amorphous InGaZnO4 (cooled at 3 K/ps), In atom (bonded to 6 O; 3.81 Å from the defect) at an O vacancy holding two H (charge 0; as two H on metals; the missing O was bonded to 1 In, 1 Ga and 2 Zn; nearest metals Ga at 1.9 Å, Zn at 2.2 Å, In at 2.4 Å, Zn at 2.5 Å and Ga at 3.5 Å)
functional: DFT-r2SCAN
remark: such values missed their lab check, which had only other elements; a learned potential made the glass
quadrupole coupling C_Q of ¹¹⁵In: -145 MHz
field-gradient asymmetry η: 0.35

interstitial H in amorphous In-Ga-Zn oxide (In:Ga:Zn = 1:4:1), charge +1, as a hydroxyl whose O is bonded to Ga at 1.91 Å, Ga at 1.93 Å, with the next O 1.88 Å from H
functional: DFT-r2SCAN
remark: a learned potential made the glass; this method's wavenumbers just missed their lab check
harmonic O-H stretch wavenumber: 3413 cm-1
O-H bond length: 0.983 Å
Bader charge of H: 0.63 e

gaseous TiF2(NH2), name: amidodifluorotitanium
functional: CCSD(T)//ωB97X-D3(BJ)
remark: not checked against measurements; a ground state's spin is unsure
adiabatic electron affinity: 0.48 eV
anion vertical detachment energy: 0.92 eV

Ga vacancy near the interface of Al2O3 on GaN(0001), interface 1: Ga-polar GaN(0001) against Al₂O₃, site 6.1 Å into GaN with 4 N neighbours
functional: TASK
remark: one site in one model; not converged with the cell's size; the same calculation in HSE06 missed its lab check
effective correlation energy U (charge -2): 0.42 eV

porous methylated silica glass (SiCOH) containing two CH3 groups per three Si (modeled by Si₂₇C₁₈O₄₅H₅₄), one N2 molecule, most favorable site in one cell, center to nearest glass atom 3.17 Å before insertion, shortest contact after insertion 2.91 Å for N–H
functional: r2SCAN+rVV10
remark: not checked against measurements; the glass is a bond-switching model
solution energy (from the free gas, negative if bound): -0.24 eV
zero-point correction to the solution energy: 0.02 eV

pristine RuAl(110), C atom (in C6H15O3Si; bonded to 3 H and C; one of 3 alike) of reacted Si(OEt)4 (split into C6H15O3Si (on Al and Ru) and C2H5O (on Al and Ru)), adsorbed at a surface density of 1.00 × 10¹⁴ per cm²
functional: r2SCAN ΔSCF on r2SCAN+rVV10 geometries
remark: not checked against measurements; other products may be lower
core-level C 1s binding-energy shift (relative to C bonded to 3 H and C in gaseous Si(OEt)4, after adding the adsorbate-free surface's work function): -0.72 eV
initial-state part of the C 1s shift (relative to C bonded to 3 H and C in gaseous Si(OEt)4, after adding the adsorbate-free surface's work function): 1.53 eV
final-state (screening) part of the C 1s shift (relative to C bonded to 3 H and C in gaseous Si(OEt)4, after adding the adsorbate-free surface's work function): -2.25 eV

surface reaction RuF(ads) → Ru(ads) + F(ads) on Ru(0001)
functional: optB88-vdW//rev-vdW-DF2
remark: the same calculation in rev-vdW-DF2 missed its lab check
activation barrier from the adsorbed reactant: 1.09 eV

GaN, nitrogen vacancy defect, q = 0, S = 1/2, approximate Cs symmetry
functional: PBEsol on HSE06 geometries
net spin on all the Ga atoms: 0.62 electrons
net spin on all the N atoms: 0.38 electrons

In-Ga-Zn oxide (amorphous, 2:1:1 metal atomic ratio), O atom (bonded to 1 In and 3 Ga at 2.00 to 2.14 Å), no defects, quench #4
functional: r2SCAN with semicore states
remark: such values missed their lab check; a learned potential made the glass
quadrupole coupling C_Q of ¹⁷O: 2.10 MHz

SiOCH, modeled as methylated amorphous SiO₂ with 2.8 Si-CH₃ and 1.4 OH per nm², reaction O-H* + SiMe2(nOct)(NMe2) → O-SiMe2(nOct)* + HNMe2 (SiMe2(nOct)(NMe2) = (dimethylamino)dimethyl(octyl)silane), 2.90 nm² periodic slab model
functional: ωB97M-V//r2SCAN+rVV10
remark: r2SCAN+rVV10 missed its lab check on barriers; one patch of a glass that a learned potential made; the slab may have a lower form
activation barrier (from the adsorbed state): 0.57 eV
transition-state energy (relative to the separated reactants): -0.60 eV

Cu [Fm-3m], Mn-C pair (Mn on Cu's site and interstitial C), 108-site supercell, 3.08 Å apart, sharing 3 host neighbours, C beside 6 Cu
functional: DFT-r2SCAN
magnetic moment of Mn: 3.96 μB
magnetic moment of C: 0.00 μB

4H-SiC, pair made of interstitial hydrogen and interstitial hydrogen, energetically preferred configuration in each charge state
functional: DFT-HSE06
remark: not checked against measurements
change in formation energy at a hydrostatic volume change of -1.5% (charge 0): 97 meV
change in formation energy at a hydrostatic volume change of +1.5% (charge 0): -94 meV
change in formation energy at -2% biaxial strain in the (001) plane (charge 0): 263 meV
change in formation energy at +2% biaxial strain in the (001) plane (charge 0): -256 meV
change in formation energy at -1% strain under uniaxial stress along [100] in the most favourable orientation (charge 0): 50 meV
change in formation energy at +1% strain under uniaxial stress along [100] in the most favourable orientation (charge 0): -51 meV

gas-phase reaction GaH2(OEt) → GaH + EtOH
functional: PBE0-D3(BJ)
magnitude of the transition state's imaginary frequency: 1442 cm-1
Ga-H distance in the transition state (breaking bond): 1.638 Å
Ga-O distance in the transition state (breaking bond): 1.980 Å
O-H distance in the transition state (forming bond): 1.396 Å

gas-phase dissociation Nb(O)Me2 → NbMe2 + O
functional: r2SCAN-D4//ωB97X-D3(BJ)
remark: not checked against measurements
bond dissociation energy at 0 K: 7.84 eV

gaseous SiF(OMe)3, name: fluorotrimethoxysilane
functional: binary-encounter-Bethe (BEB) theory on Hartree-Fock orbitals with an ωB97M-V threshold
remark: not checked against measurements
electron-impact ionization rate coefficient (Maxwellian electrons, kT = 2 eV): 1.5e-16 m³/s
electron-impact ionization rate coefficient (Maxwellian electrons, kT = 3 eV): 1.5e-15 m³/s
electron-impact ionization rate coefficient (Maxwellian electrons, kT = 5 eV): 1.3e-14 m³/s
electron-impact ionization rate coefficient (Maxwellian electrons, kT = 10 eV): 8.2e-14 m³/s

gallium-doped wurtzite Al₀.₇₅Sc₀.₂₅N (8.33% of cation sites), biaxially strained (+3%) (0001) film, single Al₃₂Sc₁₂Ga₄N₄₈ SQS, coherent polarization reversal through the layered hexagonal phase
functional: DFT-r2SCAN
spontaneous polarization (half the charge switched along c): 100.0 μC/cm²

beta-Si₃N₄, pair made of a carbon-on-silicon substitution and a boron-on-silicon substitution, charge 0, C1 symmetry, local vibrational mode: the 2nd highest of 5
functional: DFT-r2SCAN
remark: may lie within the host's longitudinal optical band
share of the mode's kinetic energy (on the defect's C): 0.50
share of the mode's kinetic energy (on an N 1.42 Å from the defect's C): 0.13
share of the mode's kinetic energy (on an N 1.34 Å from the defect's C): 0.05
share of the mode's kinetic energy (on an N 1.44 Å from the defect's C): 0.04
share of the mode's kinetic energy (on an N 1.56 Å from the defect's B): 0.03
angle of the motion from the c axis (for the defect's C): 3 degrees

reaction step Ta(NH₃)I₃(ad) → Ta(NH₂)(HI)I₂(ad) over ε-TaN(10-11) with nitrogen termination
functional: optB88-vdW//rev-vdW-DF2
remark: the same calculation in rev-vdW-DF2 missed its lab check; only an estimate, as no saddle converged
activation barrier from the adsorbed reactant: 2.30 eV

Rh monomer at a B step, the kind with triangular microfacets, on Rh(111)
functional: RPBE
remark: the same calculation in r2SCAN+rVV10 missed its lab check on metal adatoms
adsorption energy at the step's foot, from the free atom (negative if bound): -4.452 eV

Mo(110) with one threefold-site O atom per two top-layer Mo atoms (2×1 periodicity), N atom (in C8H24N4Ta; bonded to 2 C and Ta, and to Mo of the surface) of reacted Ta(NMe2)5 (split into C8H24N4Ta (on Mo and O) and C2H6N (on Mo)), adsorbed at a surface density of 0.89 × 10¹⁴ per cm²
functional: RPBE ΔSCF on r2SCAN+rVV10 geometries
remark: not checked against measurements; other products may be lower
core-level N 1s binding-energy shift (relative to N bonded to 2 C and Ta in gaseous Ta(NMe2)5, the mean over its unlike such atoms, after adding the adsorbate-free surface's work function): 0.79 eV

a (001) superlattice of rutile TiO2 and SnO2, 1 and 3 cation planes in turn, stress-free, space group Cmmm
functional: HSE06 on r2SCAN+rVV10 geometries
remark: not checked against measurements
computed band gap: 3.75 eV

In-Ga-Zn oxide (amorphous, 3:1:1 metal atomic ratio), O atom (bonded to 3 In and 1 Ga; 2.94 Å from the defect) at an O vacancy (charge 0; the missing O was bonded to 2 In and 1 Ga; nearest metals Ga at 1.6 Å, In at 1.9 Å, In at 2.6 Å, In at 3.5 Å and In at 3.7 Å)
functional: LAK on r2SCAN geometries
remark: such values missed their lab check; a learned potential made the glass; it may ionize in a larger cell
quadrupole coupling C_Q of ¹⁷O: 3.70 MHz

gas-phase reaction SnH3(NiPr2) → SnH4 + iPrN=CMe2
functional: PBE0-D3(BJ)
magnitude of the transition state's imaginary frequency: 954 cm-1
C-H distance in the transition state (breaking bond): 1.818 Å
Sn-N distance in the transition state (breaking bond): 2.265 Å
Sn-H distance in the transition state (forming bond): 1.987 Å

the aqueous equilibrium C2H3O2S⁻ ⇌ C2H2O2S²⁻ + H⁺, ligand, in any protonation state: thioglycolate
functional: DLPNO-CCSD(T)/CBS//B3LYP-D4 plus ωB97M-V/SMD solvation with no outer waters and a literature proton hydration energy
remark: the same calculation in ωB97M-V/SMD missed its lab check; the method's mean absolute error on like measurements is 3.2 log units
pKa at 25 °C: 20.4